amorphous SiO2 with 4.1 OH per nm², (1,3-cyclohexadiene)(methylcyclopentadienyl)iridium adsorbed on a full inhibitor layer of (dimethylamino)trimethylsilane (bound by SiMe3(NMe2) + H* → SiC3H9* + C2H7N; 2.8 per nm²), 1.45 nm² cell; r²SCAN+rVV10 (remark: one patch of a glass that a learned potential made; the slab has a lower form); minimum H(molecule)–O(surface) distance 2.43 Å; vertical position of the precursor's Ir atom relative to the topmost non-hydrogen atom of the unperturbed layer, positive above 1.5 Å; net Bader charge of the adsorbed molecule 0.00 e